Simulation summary

We ran WC on the neutral Li interstitial ($\mathrm{Li_{i}}$) in Fe1 N3 Sr3 (space group P6$_{3}$/m, No. 176) (28-atom supercell, referenced to the pure elements) (remark: doubtful: it includes the strain energy of another functional's geometry) and found that its formation energy is 1.32 eV.
When the neutral B interstitial ($\mathrm{B_{i}}$) in Al3 Zn2 (space group P-3m1, No. 164) (Al-rich limit, 35-atom supercell) is calculated with PBEsol, the formation energy is 0.52 eV.
When a neutral Ba interstitial ($\mathrm{Ba_{i}}$) in Ba1 In2 Pd1 Pt1 (space group P4/nmm, No. 129) (30-atom supercell, referenced to the pure elements) is calculated with HSE06 (remark: doubtful: it includes the strain energy of another functional's geometry), the formation energy is 2.28 eV.
When a neutral C monovacancy ($\mathrm{V_{C}}$) (site 3 of 6) in C2 Ta1 Zr1 (space group P3m1, No. 156) (36-atom supercell, referenced to the pure elements) is calculated with HSE06 (remark: doubtful: it includes the strain energy of another functional's geometry), the formation energy is 0.55 eV.
When a neutral In monovacancy ($\mathrm{V_{In}}$) (next to 1 As, 2 In and 3 Sb) in As1 In3 Sb2 (space group P1, No. 1) (36-atom supercell, referenced to the pure elements) is calculated with r²SCAN (remark: doubtful: it includes the strain energy of another functional's geometry), the formation energy is 0.07 eV.
We ran MACE-MPA-0 (machine-learned potential) on the neutral H interstitial ($\mathrm{H_{i}}$) in Bi1 Cd2 O6 Y1 (space group R3, No. 146) (30-atom supercell, referenced to the pure elements) and found that its formation energy is -1.25 eV.
When a neutral Se interstitial ($\mathrm{Se_{i}}$) in Mo2 Se8 V1 W1 (space group P3m1, No. 156) (36-atom supercell, referenced to the pure elements) is calculated with HSE06 (remark: doubtful: it includes the strain energy of another functional's geometry), the formation energy is 2.06 eV.
We ran optB88-vdW on a neutral Ga monovacancy ($\mathrm{V_{Ga}}$) (site 1 of 4) in Cu1 Ga5 Te8 (space group C2, No. 5) (42-atom supercell, referenced to the pure elements) (remark: doubtful: it includes the strain energy of another functional's geometry) and found that its formation energy is 1.76 eV.
We ran PBEsol on a neutral Sb-on-P antisite ($\mathrm{Sb_{P}}$) (site 1 of 2) in Al6 As3 P2 Sb1 (space group Pm, No. 6) (72-atom supercell, referenced to the pure elements) and found that its formation energy is 1.05 eV.
When a neutral Pd monovacancy ($\mathrm{V_{Pd}}$) (next to 12 Pd) in Pd5 Si1 (space group Cmcm, No. 63) (Si-rich limit, 36-atom supercell) is calculated with HSE06 (remark: doubtful: it includes the strain energy of another functional's geometry), the formation energy is 0.63 eV.
We ran optB88-vdW on the neutral B interstitial ($\mathrm{B_{i}}$) in Ba1 Cu1 Pt1 (space group P-6m2, No. 187) (24-atom supercell, referenced to the pure elements) (remark: doubtful: it includes the strain energy of another functional's geometry) and found that its formation energy is 1.57 eV.
When a neutral Ba monovacancy ($\mathrm{V_{Ba}}$) in B1 Ba1 P1 Ru2 (space group I4mm, No. 107) (25-atom supercell, referenced to the pure elements) is calculated with PBEsol, the formation energy is 3.56 eV.
We ran r²SCAN on a neutral Ca monovacancy ($\mathrm{V_{Ca}}$) (next to 10 Ca and 2 Y) in Ca8 Y1 (space group I4/mmm, No. 139) (Ca-rich limit, 27-atom supercell) and found that its formation energy is 1.45 eV.
When a neutral Ga monovacancy ($\mathrm{V_{Ga}}$) (3-fold site) in Ga5 La1 Pd1 (space group P4/mmm, No. 123) (28-atom supercell, referenced to the pure elements) is calculated with PBEsol, the formation energy is 1.06 eV.
We ran PBEsol on a neutral Pd-on-Cl antisite ($\mathrm{Pd_{Cl}}$) in a sheet of palladium(II) chloride (Pd-rich limit, 36-atom supercell) and found that its formation energy is 2.70 eV.
When a neutral P monovacancy ($\mathrm{V_{P}}$) (site 3 of 4) in Al2 As1 P1 (space group P1, No. 1) (32-atom supercell, referenced to the pure elements) is calculated with r²SCAN, the formation energy is 4.51 eV.